Simulation summary

Formula; System; Functional; Remark; Result
clean Ru(0001) surface; "C atom (in C2H5S; bonded to 2 H, C and S) of the adsorbed product of the step EtSH → SEt* + H* (EtSH dissociates at a bond to H), at a coverage of 0.99/nm²"; r²SCAN ΔSCF on r²SCAN+rVV10 geometries; "its lab check passed, but had no case like this; the product may have lower forms"; core-level C 1s binding energy (from the Fermi level, calibrated to one measured line) 284.93 eV
low-cristobalite SiO₂ (101) facet carrying trimethylsilyloxy groups at 2.4/nm² and OH at 2.4/nm²; "C atom (in C5H10O2; bonded to 3 H and C; one of 3 alike) of reacted tBuCOOH (turned into C6H13O2 (with CH3 from the slab, on Si)), at a coverage of 0.61/nm²"; r²SCAN ΔSCF on r²SCAN+rVV10 geometries; "its lab check passed, but had no case like this; one of several forms of this termination; other products may be lower"; core-level C 1s binding energy (from the vacuum level of the adsorbate-free surface, calibrated to one measured line) 289.85 eV
hydroxylated m-HfO₂(1̄11) with terminal and bridging OH coverages of 2.3 and 2.3 nm⁻²; "C atom (in C5H5Hf; bonded to H, 2 C and Hf; one of 5 alike) of the adsorbed product of the step O-H* + (O)2Hf(C5H5)(NMe2)* → (O)3Hf(C5H5)* + HNMe2 (earlier: HfCp(NMe2)3 binds at O-H and loses NMe2 as HNMe2, then the grafted group loses NMe2 as HNMe2 to another O-H), at a coverage of 0.76/nm²"; r²SCAN ΔSCF on r²SCAN+rVV10 geometries; "its lab check passed, but had no case like this; the product may have lower forms"; core-level C 1s binding energy (from the vacuum level of the adsorbate-free surface, calibrated to one measured line) 290.09 eV
clean Mo(110) surface; "C atom (bonded to O and Ru, and to 3 Mo of the surface; one of 3 alike) of intact adsorbed tricarbonyl(1,3-cyclohexadiene)ruthenium, at a coverage of 0.89/nm²"; r²SCAN ΔSCF on r²SCAN+rVV10 geometries; its lab check passed, but had no case like this; core-level C 1s binding energy (from the Fermi level, calibrated to one measured line) 284.73 eV
amorphous Al2O3 with 7.2 OH per nm²; "C atom (bonded to H and 2 C; one of 4 alike) of intact adsorbed benzotriazole, coverage 0.90 per nm²"; r²SCAN ΔSCF on r²SCAN+rVV10 geometries; "its lab check passed, but had no case like this; one small patch, and a learned potential made the glass; the surface is metastable, as it has a lower form"; core-level C 1s binding energy (from the vacuum level of the adsorbate-free surface, calibrated to one measured line) 290.59 eV
bare (100)-oriented silicon surface with asymmetric dimers in a primitive (2×2) pattern; "C atom (bonded to H, N and C; one of 2 alike) of intact adsorbed pyridine, at a coverage of 0.85/nm²"; r²SCAN ΔSCF on r²SCAN+rVV10 geometries; less sure, as electrons probably drifted into a level that the hole pulls down; core-level C 1s binding energy (from the vacuum level of the adsorbate-free surface, calibrated to one measured line) 290.89 eV
RuAl(110) (clean surface); C atom (bonded to 2 H and C, and to Ru of the surface) of intact adsorbed C2H4, at a coverage of 1.00/nm²; r²SCAN ΔSCF on r²SCAN+rVV10 geometries; its lab check passed, but had no case like this; core-level C 1s binding energy (from the Fermi level, calibrated to one measured line) 283.52 eV
bare non-crystalline InGaZnO₄; C atom (bonded to H, O and 2 C) of intact adsorbed iPrOH, at a coverage of 0.86/nm²; r²SCAN ΔSCF on r²SCAN+rVV10 geometries; "its lab check passed, but had no case like this; one small patch, and a learned potential made the glass"; core-level C 1s binding energy (from the vacuum level of the adsorbate-free surface, calibrated to one measured line) 292.61 eV
bare C54-TiSi2(001); C atom (bonded to H, C and N) of intact adsorbed pyridine, coverage 0.64 per nm²; RPBE ΔSCF on r²SCAN+rVV10 geometries; "its lab check passed, but had no case like this; the thin slab distorts; the surface is metastable, as it has a lower form"; core-level C 1s binding energy (from the Fermi level, calibrated to one measured line) 284.74 eV